Compound, Case, Method, Remark, Result
unsupported (1̄11) nanosheet comprising 2 cationic layers of m-Hf₀.₅Zr₀.₅O₂ (P21/c), "alternating Hf and Zr planes, bare surfaces", r2SCAN+rVV10, not checked against measurements, mean d(M–O_2c) on the lower-E_vac face 1.97 Å; average Bader charge of 2-fold cation-coordinated oxygen at the lower-vacuum-level surface -1.21 e; mean d(M–O_3c) on the lower-E_vac face 2.15 Å; average Bader charge of 3-fold cation-coordinated oxygen at the lower-vacuum-level surface -1.34 e; mean d(M–O_4c) on the lower-E_vac face 2.20 Å; average Bader charge of 4-fold cation-coordinated oxygen at the lower-vacuum-level surface -1.35 e
free-standing (110) slab of polar orthorhombic (Pca21) HfO₂ with 12 cation layers, "uncapped clean surfaces, c-axis polar", r2SCAN+rVV10, not checked against measurements, mean bond distance from surface O to its 2 nearest-neighbor cations 2.00 Å; average Bader charge of surface O_2c -1.26 e; mean bond distance from surface O to its 3 nearest-neighbor cations 2.10 Å; average Bader charge of surface O_3c -1.31 e
"freestanding (111)-oriented film of cubic ZrO₂ (P4̄3m, 5 cation layers thick)", "at +3% biaxial strain, bare, held to its symmetry", r2SCAN+rVV10, not checked against measurements; keeps its phase only while its symmetry is held, average bond length of 2-fold coordinated O at the negative polar surface 2.13 Å; average partial charge (Bader) of O with cation coordination number 2 at the negative polar surface -1.33 e; average bond length of 3-fold coordinated O at the negative polar surface 2.28 Å; average partial charge (Bader) of O with cation coordination number 3 at the negative polar surface -1.37 e; average bond length of 4-fold coordinated O at the negative polar surface 2.23 Å; average partial charge (Bader) of O with cation coordination number 4 at the negative polar surface -1.34 e